Calculated properties

Task: estimate the r2SCAN+rVV10 result for the reaction H2 → H* + H* (dissociative adsorption) on clean InAs(110) (periodic surface cell, 1.57 nm²).
Answer: Bader charge of the reacting In atom at the transition state 0.85 e and Bader charge of the reacting As atom at the transition state -0.62 e

Q: What does r2SCAN+rVV10 give for the reaction Ga(C2H5)3(g) → Ga(C2H5)2* + C2H5* (dissociative adsorption; Ga(C2H5)2 goes to the P atom and C2H5 to the In atom) at two top atoms that face each other across a trough (bare In and bare P) on adsorbate-free InP(110) (periodic surface cell, 1.47 nm²)?
A: The Bader charge of the reacting In atom at the transition state is 0.99 e, the Bader charge of the reacting P atom at the transition state is -0.97 e, the Bader charge of the reacting Ga atom at the transition state is 1.22 e and the Bader charge of the reacting C atom at the transition state is -0.50 e.

Task: estimate the r2SCAN+rVV10 result for the reaction H2(g) + CH3* → H* + CH4(g) (exchange with a surface group; the molecule's H atom bonds to the surface group's C atom, and the rest of the molecule stays on the surface) at a surface In atom on InSb (110) surface, otherwise clean (adjacent Sb-H group, surface supercell of 1.80 nm²).
Answer: Bader charge of the reacting In atom at the transition state 0.70 e and Bader charge of the reacting C atom at the transition state -0.39 e

Task: estimate the r2SCAN+rVV10 result for the reaction Ga-O-H* + InMe3 → Ga-O-InMe2* + CH4 (next cycle's ligand exchange; following O-H* + GaMe3 → O-GaMe2* + CH4 and then O-GaMe2* + H2O → O-GaMe(OH)* + CH4 and then O-GaMe(OH)* + H2O → O-Ga(OH)2* + CH4; the grafted Ga is bonded to one O and one OH of the surface) on α-cristobalite SiO2(101) with 4.9 single silanols per nm² (1.63 nm² cell) (remark: the reference surface relaxed to a lower form; the starting fragment isn't quite the equation's; charges from the smooth valence density).
Answer: Bader charge of the reacting In atom at the transition state 1.34 e and Bader charge of the reacting C atom at the transition state -0.46 e